| formula | case | functional | remark | kL (T = 300 K, boundary scattering length 20 nm) [W/mK] | kL (T = 300 K, boundary scattering length 100 nm) [W/mK] | kL (T = 300 K, boundary scattering length 1000 nm) [W/mK] |
|---|---|---|---|---|---|---|
| 4H-SiC | point defect Pt_C, 4H, C(k) site, neutral charge state, defect concentration 1×10²⁰ cm⁻³, directionally averaged | PBEsol (partly with r2SCAN force constants) + T-matrix and Boltzmann transport | the same calculation in r2SCAN missed its lab check; from a small supercell, whose images affect the defect strongly | 22.9 | 44.5 | 64.0 |